formula; symmetry; case; theory; remark; result; experiment
AsBi3P2; Cm, no. 8; -; MACE-MPA-0+D3(BJ) (machine-learned potential); -; maximum zone-centre vibrational frequency of the computational cell 235.1 cm⁻¹; -
B4PAsSb2; R3m; -; PET-OMat-S+D3(BJ) (machine-learned potential); -; formation energy from the elements 0.18 eV atom⁻¹; -
YScInN3; Imm2, no. 44; -1% biaxial strain in the (001) plane; r2SCAN meta-GGA; -; "strain-induced change in total energy 3.433 meV/atom; average of the two in-plane principal stresses (tension taken as positive) -4.071 GPa"; -
FeCoSnSi3; C2; -; DFT (PBEsol); -; "average distance from Sn to its 15 nearest neighbors 2.851 Å; average distance from Si to its 15 nearest neighbors 2.841 Å"; -
Li3CuCl4; I-42m, no. 121; -; HSE06 hybrid DFT; doubtful; harmonic average of the effective mass of holes over crystal directions 5.847 m0; -
In2GaAlSe4; C2, no. 5; -; HSE06 hybrid DFT; -; "volumetric mass density 4.659 g/cm³; mean NN distance 2.603 Å; lattice parameter a 9.744 Å; b 8.929 Å; length of lattice vector c 7.167 Å; angle β between the conventional lattice vectors a and c 132.8 °"; -
Hf5Zr3S4; Cm, no. 8; -; DFT (PBEsol); -; B0 139 GPa; -
Y2SiSe; P4/mmm, no. 123; -; PET-OMAD-S (machine-learned potential); -; formation energy from the elements -1.38 eV atom⁻¹; -
In2Ga2BAs5; I-4m2, no. 119; +4.5% uniaxial strain along [110], other dimensions held; GFN1-xTB (tight binding); without LO-TO splitting; top zone-centre optical mode 499 cm⁻¹; -
β-Nb2C; P-31m, no. 162; -; PET-OMAD-S (machine-learned potential); without LO-TO splitting; top zone-centre optical mode 620 cm⁻¹; -
CsNbO3; R3m, no. 160; -; HSE06 hybrid DFT; -; calculated electronic band gap 4.83 eV; -
Ti4GaGeN2; P-6m2, no. 187; -; HSE06 hybrid DFT; doubtful: it includes the strain energy of another functional's geometry; formation energy from the elements -1.28 eV atom⁻¹; -
Na2PtBr6; R-3; -; HSE06+D3(BJ); -; formation energy from the elements -1.17 eV atom⁻¹; Na2PtBr6 (phase not stated): formation enthalpy = -221.8 kcal/mol (298 K)
RhNiIn2; P4/mmm, no. 123; -; r2SCAN meta-GGA; -; "lattice parameter a 4.539 Å; length of lattice vector c 3.092 Å; volumetric mass density 10.20 g/cm³; mean NN distance 2.746 Å; average distance from In to its 8 nearest neighbors 2.746 Å"; -
Ti6CuRu2Zn3; Cmmm, no. 65; -; rMS-RPBEl; -; density of states N(E) averaged over approximately EF ± 0.4 eV 0.701 states/eV per atom; -
Pt3Te2; R32, no. 155; -; DFT (PBEsol); without LO-TO splitting; top zone-centre optical mode 187 cm⁻¹; -
K2CaMgAs2; P-4m2, no. 115; -; HSE06 hybrid DFT; -; B0 27 GPa; -
Mg3CdSTe3; R3m, no. 160; -; AM05; -; harmonic average of the effective mass of holes over crystal directions 0.387 m0; -
KReCl6; R-3; -; r2SCAN meta-GGA; -; wavenumber of the lowest-lying optical phonon at the Brillouin zone centre (negative if imaginary) 43.75 cm⁻¹; -
Cd2Hg3S5; R3m, no. 160; -; r2SCAN meta-GGA; -; calculated min. direct gap 0.330 eV; -
MoCu2; P4/mmm, no. 123; -; r2SCAN meta-GGA; -; formation energy from the elements 0.84 eV atom⁻¹; -
Ag4Au2TaNbSe4S4; Pmm2, no. 25; -; r2SCAN meta-GGA; -; total (electronic + ionic) dielectric constant 5.9; -
Zr3GeO8; I-42m, no. 121; +0.75% shear strain between [001] and [110]; AM05; -; calculated electronic band gap 4.05 eV; -
KVBr4Cl2; I-4m2; -; PBEsol+U; doubtful: it includes the strain energy of another functional's geometry; enthalpy of mixing ΔH_mix from the F-43m end members KVCl6 and KVBr6 -5.292 meV/atom; -